Calculated properties

hybrid DFT (HSE06) gives Y3GaOS in P21/m a calculated energy band gap of 0.00 eV.
r²SCAN+rVV10 predicts that CsKSeS in P3m1 has a calculated energy band gap of 1.42 eV.
hybrid DFT (HSE06) predicts that SrZnAsBr in R-3m has a calculated energy band gap of 1.35 eV.
hybrid DFT (HSE06) gives Cu2In2O5 in P2/c a calculated energy band gap of 2.46 eV.
hybrid DFT (HSE06) gives BaPaNbO6 in P-31c a calculated energy band gap of 4.94 eV.
hybrid DFT (HSE06) predicts that LiU2O6 in Pnn2 has a calculated energy band gap of 2.95 eV.
hybrid DFT (HSE06) predicts that KCeGeS4 in P21 has a calculated energy band gap of 3.24 eV.
hybrid DFT (HSE06) gives Ag4Sn in I4/m a calculated energy band gap of 0.00 eV.
hybrid DFT (HSE06) gives C4H20MnN4Te2 in C2/c a calculated energy band gap of 2.32 eV.
hybrid DFT (HSE06) predicts that Na3RhF6 in P21/c has a calculated energy band gap of 4.68 eV.
hybrid DFT (HSE06) predicts that BaW2O6(TeO3) in Pnma has a calculated energy band gap of 4.26 eV.
hybrid DFT (HSE06) gives InNb(PO4)2(SO4) in Cc a calculated energy band gap of 4.29 eV.